First-principles data

## bare MgO(100), surface Mg atom (bonded to 5 O, and to C of the adsorbate; 0.2 Å above the adsorbate-free surface's top heavy atom) beside intact adsorbed hexafluorobutadiene, coverage 0.71 per nm²
HSE06 ΔSCF on r2SCAN+rVV10 geometries results
remark: its lab check passed, but had no case like this; its calibration, in a metal, may not carry over; at best metastable, as a reacted form is lower
EB(Mg 2p3/2) (adsorbate-free surface E_vac = 0, calibrated to one experimental line): 53.94 eV